First-principles data

At the r2SCAN level, CaLa3Ni in C2/m shows a Ca 3d projected DOS at the Fermi level (states/eV per Ca atom) of 0.44, a La 5d projected DOS at the Fermi level (states/eV per La atom) of 0.92, a La 4f projected DOS at the Fermi level (states/eV per La atom) of 0.081 and a Ni 3d projected DOS at the Fermi level (states/eV per Ni atom) of 0.22.

At the r2SCAN+U level, the potassium molybdenum fluoride K3MoF7 in No. 8 shows a local magnetic moment on Mo of 1.17 Bohr magnetons.

According to HSE06, Rb2NbI6O18 in No. 148 has a calculated smallest direct gap of 1.51 eV.

According to r2SCAN+rVV10, C15H15Br2NO4 in P-1 has an effective mass of electrons of 18.00 m0.

At the r2SCAN level, intermetallic IrAuZn2 in No. 139 shows a ΔH_f of -0.2 eV atom⁻¹.

At the r2SCAN level, intermetallic LaPdAu4 in No. 187 shows an ε″ (interband, 3 eV) of 9.8 and an ε″ (interband, 5 eV) of 5.7.

According to r2SCAN+rVV10, Y4CP in C2/c (remark: metallic, and in good metals electrons carry most of the heat) has a B/G of 1.56, a P-wave velocity V_P of 5.07 km/s, a shear sound velocity of 2.98 km/s, a v_m of 3.30 km/s, a Debye temperature of 336 K and a minimum lattice contribution to the thermal conductivity of 0.72 W/m·K.

According to r2SCAN, intermetallic Fe2Ir3Zn in No. 123 has a modulus of elasticity in shear of 105 GPa, an elastic modulus of 275 GPa, a Poisson coefficient of 0.31, a density of 15.4 g/cc, a hydrostatic bulk modulus of 244 GPa and a universal anisotropy index A^U of 0.87.

At the r2SCAN+rVV10 level, C10H22N4S2 in No. 14 shows an effective mass of electrons of 5.60 m0.

At the r2SCAN level, Ag3CoC6N6 in No. 162 shows a Bader partial charge averaged over Ag sites of 0.65 e, a Bader partial charge averaged over Co sites of 1.03 e, a Bader partial charge averaged over C sites of 0.94 e and a Bader partial charge averaged over N sites of -1.44 e.

At the r2SCAN level, intermetallic PaSc2Co2 in No. 71 shows a N(E_F) of 0.89 per eV per atom.

At the HSE06 level, the iron bromide Fe3Br8 in No. 12 shows a calculated E_g of 2.7 eV.